## hexagonal C₂SeSnV₄ (P-6m2)
hybrid DFT (HSE06) results
near-Fermi-level density of states (DOS, window half-width ≈ 0.4 eV): 0.354 states/eV per atom

## cubic PdRh₇ (Fm-3m), Cd incorporated on the Pd sublattice, 1 out of 4
OFR2 results
remark: doubtful: it includes the strain energy of another functional's geometry
substitution energy E_sub: 0.23 eV

## MnPdNi4 (P4mm)
MACE-MPA-0 (machine-learned potential) results
elastic stiffness c44: 111.7 GPa
VRH Poisson's ratio: 0.320
longitudinal acoustic velocity (polycrystalline average): 5.330 km/s
transverse sound velocity v_t of the polycrystalline aggregate: 2.744 km/s
Debye temperature derived from elastic moduli: 397.9 K

## rhombohedral PtTe (R-3m), Ir incorporated on the Pt sublattice, 1 out of 14
PET-MAD-S 1.6 (machine-learned potential) results
remark: doubtful: it includes the strain energy of another functional's geometry
substitution energy E_sub: 0.89 eV

## GdCu, (110) film, about 12 Å thick, with Mg for the outermost Cu
hybrid DFT (HSE06) results
magnetic moment: 3.79 μB/atom

## trigonal La₃P₂Rh₉ (P-3m1), As incorporated on the P sublattice, 1 out of 4
HISS results
near-Fermi-level density of states (DOS, window half-width ≈ 0.4 eV): 0.451 states/eV per atom

## Te2Se (R3m), Bi substituting for Se, 1 in 16
r²SCAN+D3(BJ) results
a-axis length: 4.069 Å
length of lattice vector c: 19.54 Å
mean dopant-site bond length (CN = 3): 3.049 Å
volume change per atom: 0.131 %

## YZnPS (R-3m), sheet, 1 layer
r²SCAN+D3(BJ) results
ionization potential: 6.49 eV

## orthorhombic AgGe₂Ir (Pmn2₁)
MACE-MPA-0 (machine-learned potential) results
B_0: 118 GPa

## Pd3AgTe (P21/m)
hybrid DFT (HSE06) results
near-Fermi-level density of states (DOS, window half-width ≈ 0.2 eV): 0.274 states/eV per atom

## Ba3CaIr2O9 (P-3m1)
r²SCAN+rVV10 results
near-Fermi-level density of states (DOS, window half-width ≈ 0.4 eV): 0.258 states/eV per atom
spin polarisation near the Fermi level: -53.57 %
maximum atom-resolved spin moment: 0.941 μ_B

## tetragonal NiTa (P4/nmm), (001) slab, t_film = 17.3 Å
hybrid DFT (HSE06) results
near-Fermi-level density of states (DOS, window half-width ≈ 0.2 eV): 0.427 states/eV per atom

## tetragonal Fe₂ScV (P4/mmm), (110) slab, t_film = 6.2 Å
DFT (PBEsol) results
remark: doubtful
near-Fermi-level density of states (DOS, window half-width ≈ 0.2 eV): 1.082 states/eV per atom
spin polarisation near the Fermi level: -39.00 %
maximum atom-resolved spin moment: 1.281 μ_B

## monoclinic Ag₇Cu₂ (C2/m), neutral vacant Cu site, copper-rich, 36 atoms/cell
hybrid DFT (HSE06) results
remark: doubtful: it includes the strain energy of another functional's geometry
formation energy: 0.50 eV

## orthorhombic AgAl₃Sc₄ (Pmmm), neutral Ag on the Al site (site 1 of 2), supercell of 32 atoms
DFT (r2SCAN) results
average nearest-neighbor outward relaxation at the defect site: -0.002 Å
maximum host-atom displacement: 0.028 Å

## NiAs-type TiSe (P63/mmc), Hf substituting for Ti, 1 in 18
DFT (r2SCAN) results
substitution energy E_sub: 0.19 eV